Computed values

compound & space group & system & functional & remark & result \\
\hline
Sn–O bond cleavage in Sn(OH)$_{3}$-OSn(OH)$_{3}$ (a cluster model of SnO$_{2}$) by F⁻ in aqueous solution & - & plus 4 explicit H2O, etchant conc. 1 M, route beginning with attachment of the incoming group to the metal & ωB97M-V/SMD//B3LYP-D4 & this method missed its lab check; includes the metal's uptake of water; the metal may hold too few waters; forms with a further bridge, which can be much lower, were left out & ΔG of the reactant complex vs. separated reactants (25 °C) -86.1 kJ mol⁻¹; Gibbs energy change at 25 °C on going from the separated reactants to transition state 1 (Sn-F formation accompanied by 2 H transfers) -37.3 kJ mol⁻¹; ΔG for forming the first intermediate, with the bond unbroken and a new non-water ligand on the metal, from the separate reactants at 25 °C -67.2 kJ mol⁻¹; G(TS2, 2 H transfers) − G(separated reactants) at 25 °C -61.5 kJ mol⁻¹; second-intermediate free energy referenced to the free reactants (bond not yet broken, entering group other than water bonded to the metal, 25 °C) -106.4 kJ mol⁻¹; G(TS3, Sn-O breaking) − ΣG(isolated reactants) at 25 °C -63.5 kJ mol⁻¹ \\
C (carbon) & Fd$\bar{3}$m & [110] compression with full transverse and shear relaxation & DFT (PBEsol) & - & true compressive stress at 0.8% compression 9.51 GPa; true compressive stress at 2% compression 24.7 GPa; true compressive stress at 4% compression 52.5 GPa; true compressive stress at 6% compression 83.6 GPa; true compressive stress at 8% compression 118.3 GPa; true compressive stress at 10% compression 156.8 GPa \\
O vacancy in the vicinity of the a-Al$_{2}$O$_{3}$/a-HfO$_{2}$ interface & - & a-Al$_{2}$O$_{3}$ side, 1.0 Å from interface 2, local coordination 2 Al + 1 Hf & r2SCAN meta-GGA & one site in one model; a metastable level in HSE06; the same calculation in HSE06 missed its lab check & (+1/0) charge transition level above the a-HfO$_{2}$ VBM 2.67 eV \\
bare Ru(0001) surface & - & surface Ru atom (bonded to 9 Ru, and to 2 C of the adsorbate; 0.2 Å above the adsorbate-free surface's top heavy atom) beside intact adsorbed tricarbonyl(1,3-cyclohexadiene)ruthenium, surface coverage 0.99 nm⁻² & r2SCAN+rVV10 & at best metastable, as a reacted form is lower & shortest Ru–Ru bond 2.68 Å; longest Ru–Ru bond 2.81 Å; shortest surface–adsorbate Ru–C distance 2.19 Å; maximum bond length r$_{max}$(Ru–C_ads) 2.20 Å \\
MoOCl$_{4}$ + H$_{2}$O → Mo(OH)$_{2}$Cl$_{4}$ addition transition state in the gas phase & - & singlet-state reaction & ωB97X-D3(BJ) & - & r(H–O) for the bond being broken 1.29 Å; Mayer bond order of the scissile hydrogen–oxygen bond 0.33; length of the forming Mo–O bond 2.06 Å; forming-bond Mo-O Mayer BO 0.74; length of the forming H–O bond 1.15 Å; forming-bond H-O Mayer BO 0.55 \\
bare C54-TiSi2(001) & - & surface Ti atom (bonded to 8 Si, and to P of the adsorbate; level with the adsorbate-free surface's top heavy atom) beside intact adsorbed PH3, coverage 0.64 per nm² & PBEsol ΔSCF on r2SCAN+rVV10 geometries & its lab check passed, but had no case like this; the thin slab distorts; the surface is metastable, as it has a lower form; its calibration, in a metal, may not carry over; at best metastable, as a reacted form is lower & Ti 2p3/2 core-level binding energy (CLBE, Fermi-level reference, aligned to one measured peak) 453.69 eV \\
Al-doped In$_{2}$O$_{3}$ (Ia-3, 6.25% of In sites substituted, 1.9×10²¹ cm⁻³) & - & periodically repeated neutral dopants, site with 6 O neighbors and point symmetry -3, r2SCAN lattice constants of the pristine host, no SOC & HSE06 on r2SCAN geometries & this method missed its lab check; another form is close in energy, and other methods may prefer it & calculated dopant-induced band-gap change ΔE$_{g}$ between host-derived band edges 0.003 eV \\
rock salt GaN with Sc on 16.7% of the cation sites & - & stress-free, one quasi-random Ga40Sc8N48 cell & HSE06 on r2SCAN+rVV10 geometries & not checked against measurements & VBM relative to wurtzite, aligned at the anions 0.50 eV; conduction-band offset relative to the wurtzite phase, aligned at the anions -0.60 eV \\